1. NiRh₅Pt₄ [#123]: r²SCAN ρλ product along the least favorable axis 9.30 ×10⁻¹⁶ Ω m², current spin polarisation P 6 %
2. K3BiPu2Se6 [C2/m]: r2SCAN+rVV10 average volume per atom 30.0 Å^3/atom
3. CaAu₃Sn₂ [#12]: r²SCAN CIE L* 83, CIELAB red-green coordinate a* 1, color parameter b* 3, C* (CIELAB color) 3
4. Bi2CoPd3O8 [P-1]: r2SCAN+U ε_2^inter(0.5 eV) 5.2, ε_2^inter(0.75 eV) 2.0, ε_2^inter(1 eV) 1.1, ε_2^inter(1.25 eV) 1.3, ε_2^inter(1.5 eV) 1.8, ε_2^inter(2 eV) 3.3
5. Y₅Bi₄S [#87]: r2SCAN+rVV10 shortest Y–S bond length 2.91 Å, shortest Y–Bi bond length 3.07 Å
6. Au₂Zn₂Al [#36]: r²SCAN shortest Au–Al bond length 2.57 Å, shortest Au–Zn bond length 2.63 Å
7. Ta4NiGe [P4/mcc]: r²SCAN DOS(E_F) 0.65 per eV per atom
8. RuRh₃ [#221]: r²SCAN Ru-site V_zz 0.00 ×10²¹ V/m², Rh-site V_zz -0.25 ×10²¹ V/m², EFG asymmetry parameter η at the Rh site 0.00
9. CaLa4S5 [I4/m]: r2SCAN+rVV10 ρλ product along the least favorable axis 20.4 ×10⁻¹⁶ Ω m²
10. ScIr2In [P4/mmm]: r²SCAN total DOS at the Fermi energy calculated with SOC 0.19 per eV per atom
11. Hf₄Fe₇Ge₆ [#229]: r²SCAN number of 4p electrons per germanium atom in filled states 3.1, centroid of the occupied Ge 4p PDOS (E_F = 0) -3.63 eV
12. Ba₃MgTiWO₉ [#186]: r²SCAN modulus of the titanium nuclear quadrupole coupling e²Qq/h 15.4 MHz, highest Ti NQR frequency 3.31 MHz, W-site V_zz -0.30 ×10²¹ V/m², EFG asymmetry parameter η at the W site 0.00
13. YbSiF₇ [#4]: HSE theoretical minimum direct band gap 6.27 eV
14. NaSbO2 [C2/c]: r²SCAN average volume per atom 15.5 Å^3/atom
15. LiBa₄Bi₃O₁₂ [#229]: r²SCAN electron effective mass 0.34 m_e
16. C₅H₆F₆O₂ [#1]: r2SCAN+rVV10 shifted to the HSE06 gap refractive index extrapolated to infinite wavelength 1.47, high-frequency dielectric constant 2.17, refractive index at 589 nm 1.48, Δn (long-wavelength limit) 0.038, birefringence at 589 nm 0.039, constringence 99